cuprite (Cu₂O) / HSE06 hybrid DFT / computed widest gap near the Fermi level 2.082 eV / computed gap between filled and empty levels 2.082 eV [expt.: band gap 2.2 eV (cuprite)]
cubic Laves phase Co₂Y, calcium atom occupying an yttrium lattice site (Ca_Y), substitution level 1/8 / r2SCAN meta-GGA / substitution energy 0.8 eV
Hf6VSb2 in P31m, neutral Sb vacancy, 27-atom cell / DFT (PBEsol) / density of states within about 0.4 eV of the Fermi level 0.849 states/eV per atom
Sr2As in I4/mmm / BEEF-vdW (remark: doubtful: it includes the strain energy of another functional's geometry) / energy of formation -0.9 eV per atom
YSc4N5 in I4/m, (100) surface, 14.4 Å film / rev-vdW-DF2 / computed band gap 0.3 eV
CuNb₅ in No. 123, (1 1 0) surface, d_slab = 9.3 Å / DFT-LDA (remark: doubtful: it includes the strain energy of another functional's geometry) / surface energy 2.6 J/m²
Cd₂ZnPt₃Y₂ in No. 8 / r2SCAN meta-GGA / volume 20 Å³ per atom
Pt₅Rh₄ in No. 139 / PET-OMAD-S (machine-learned potential) / elastic constant C44 137.7 GPa / Poisson's ratio (Hill average) 0.311 / longitudinal speed of sound in a polycrystal 4.881 km/s / transverse speed of sound in a polycrystal 2.556 km/s / elastic Debye temperature 350.8 K